First-principles data

Crystal & Symmetry & System & Method & Result \\
\hline
chalcopyrite copper aluminum selenide & - & holes & HSE06 + SOC & Seebeck coefficient α for a doping density of 1e+18/cm³ at 600 K 642 uV/K; Seebeck coefficient α for a doping density of 1e+19/cm³ at 600 K 446 uV/K; Seebeck coefficient α for a doping density of 1e+20/cm³ at 600 K 264 uV/K; Seebeck coefficient α for a doping density of 1e+21/cm³ at 600 K 128 uV/K \\
IrAl3 & P63/mmc & electrons & HSE06 + SOC & Seebeck coefficient α for a doping density of 1e+18/cm³ at 600 K -7 uV/K; Seebeck coefficient α for a doping density of 1e+19/cm³ at 600 K -7 uV/K; Seebeck coefficient α for a doping density of 1e+20/cm³ at 600 K -7 uV/K; Seebeck coefficient α for a doping density of 1e+21/cm³ at 600 K -6 uV/K \\
Sr4ZrN4 & P-1 & electrons & r2SCAN + SOC & Seebeck coefficient α for a doping density of 1e+18/cm³ at 600 K -470 uV/K; Seebeck coefficient α for a doping density of 1e+19/cm³ at 600 K -275 uV/K; Seebeck coefficient α for a doping density of 1e+20/cm³ at 600 K -110 uV/K \\
rhombohedral Ba3Lu4O9 & R3 & electrons & HSE06 + SOC & Seebeck coefficient α for a doping density of 1e+18/cm³ at 600 K -513 uV/K; Seebeck coefficient α for a doping density of 1e+19/cm³ at 600 K -319 uV/K; Seebeck coefficient α for a doping density of 1e+20/cm³ at 600 K -156 uV/K; Seebeck coefficient α for a doping density of 1e+21/cm³ at 600 K -83 uV/K \\